First-principles data

- VNiCu (Imm2), +1.5% uniaxial deformation along [001]: PBEsol largest Ni–ligand distance in the first coordination shell 2.565 Å, average strain perpendicular to the loading direction -0.417 %
- Mn7FeNi8 (Fmmm): PBE largest Ni–ligand distance in the first coordination shell 3.088 Å
- PtNiS2 (Pmmm): PBEsol largest Ni–ligand distance in the first coordination shell 2.163 Å
- Ni2GaSb (Pmn21), +1.2% uniaxial strain along [001]: PBEsol largest Ni–ligand distance in the first coordination shell 2.992 Å, average strain perpendicular to the loading direction -0.370 %
- Ir3Ni3Cd8 (C2/m), +2.4% (010) biaxial strain: PBE largest Ni–ligand distance in the first coordination shell 3.184 Å, out-of-plane strain normal to (010) -2.639 %
- Co3Pd2Ni3 (Pm), +1% biaxial strain in the (001) plane: PBE largest Ni–ligand distance in the first coordination shell 2.720 Å, out-of-plane strain normal to (001) -0.753 %
- Ta3NiSi4 (Pm), -3% (001) biaxial strain: PBEsol largest Ni–ligand distance in the first coordination shell 3.120 Å, out-of-plane strain normal to (001) 5.736 %
- PdNiGe2 (P21/m), +1.5% (001) biaxial strain: LDA largest Ni–ligand distance in the first coordination shell 2.898 Å, out-of-plane strain normal to (001) -1.813 %